crystal & space group & case & functional & remark & theoretical band gap E$_{g}$ [eV] \\
\hline
tetragonal MoAl & P4/mmm, tetragonal & - & DFT-r2SCAN & - & 0.0 \\
monoclinic CsRbIn$_{2}$Br$_{6}$ & Cm, monoclinic & - & DSH & - & 5.2 \\
orthorhombic MgY$_{2}$O$_{4}$ & Cmcm, orthorhombic & - & DFT-HSE06 & - & 4.9 \\
B2 AuMg & Pm-3m & +1.5% biaxial strain in the (001) plane & DFT-r2SCAN & - & 0.0 \\
tetragonal Nb$_{2}$IrCu & P4/mmm, tetragonal & on the lattice of Nb2IrPd & DFT-r2SCAN & - & 0.0 \\
trigonal GeSi$_{2}$ & P-3m1, trigonal & - & WC & - & 0.4 \\
orthorhombic CaLaPd & Cmcm, orthorhombic & - & DFT-r2SCAN & - & 0.0 \\
rhombohedral InGa$_{3}$P$_{4}$ & R3m, rhombohedral & on the lattice of InGa3As4 & DFT-r2SCAN & - & 0.8 \\
tetragonal BiTeO & I4/mmm, tetragonal & - & DFT-HSE06 & doubtful & 0.3 \\
rhombohedral Sn$_{7}$S$_{2}$SeTe$_{4}$ & R3m, rhombohedral & on the lattice of Ge7S2SeTe4 & DFT-HSE06 & - & 0.0 \\
rhombohedral In$_{2}$Al$_{3}$N$_{5}$ & R-3m, rhombohedral & +2% uniaxial strain along [11-20] & DFT-PBEsol & - & 2.1 \\
rhombohedral Mg$_{2}$Hg$_{3}$OTe$_{4}$ & R3m, rhombohedral & - & DFT-HSE06 & - & 0.0 \\